At the r2SCAN+rVV10 level, monoclinic HfO₂, space group P21/c, doped with silver (6.25% of cation sites) and containing 4.69% compensating oxygen vacancies (fully relaxed Hf₃₀Ag₂O₆₁ supercell, one special quasi-random structure) shows an effective coordination of Ag atoms of 3.5, an average length of bonds to Ag of 2.261 Å, an effective coordination of Hf atoms of 6.5, an average length of bonds to Hf of 2.116 Å, an effective coordination of O atoms of 3.3 and an average length of bonds to O of 2.119 Å.